Simulation summary

r2SCAN on HSE06 geometries run on orthorhombic HfO₂ (Pca2₁, orthorhombic), Y–Y complex (Y_Hf–Y_Hf), charge -1, spin 1/2, about C1 symmetry, nucleus: O with 2 Hf at 2.12 to 2.15 Å, 1 O at 2.37 Å and 1 Y at 2.38 Å, with the most spin (remark: this charge is never the stable one; the electron may be partly the host's own) finished: ¹⁷O quadrupole coupling constant = -9.52 MHz, Voronoi spin population of the atom = 0.577 electrons
r2SCAN on HSE06 geometries run on alpha-Al₂O₃, Si–Zr complex (Si_Al–Zr_Al), charge +1, spin 1/2, about C1 symmetry, nucleus: O with 4 Al at 1.89 to 1.99 Å, 3.05 Å from the atom with the most spin (remark: this charge is never the stable one) finished: ¹⁷O quadrupole coupling constant = 2.37 MHz, Voronoi spin population of the atom = 0.013 electrons
r2SCAN on HSE06 geometries run on baddeleyite (ZrO₂), Co at the Zr position (Co_Zr), charge +1, spin 2, about C1 symmetry, nucleus: O with 1 Co at 1.94 Å and 3 Zr at 2.23 to 2.35 Å, 1.94 Å from the atom with the most spin (remark: a lower, rearranged state exists; the ground state is unsure) finished: ¹⁷O quadrupole coupling constant = -4.41 MHz, Voronoi spin population of the atom = 0.065 electrons
DD-PBE0 on HSE06 geometries run on HfZrO₄ (Pc, monoclinic), Al–F complex (Al_Hf–F_O), polar orthorhombic phase, Hf and Zr in alternate (001) planes, charge +1, spin 1/2, on the O site with 2 Hf and 1 Zr at a mean 2.11 Å, about C1 symmetry, nucleus: O with 1 Al at 1.88 Å and 2 Zr at 2.05 to 2.22 Å, 2.65 Å from the atom with the most spin (remark: a lower, rearranged state exists; the sign means little, as η is near 1) finished: ¹⁷O quadrupole coupling constant = 2.05 MHz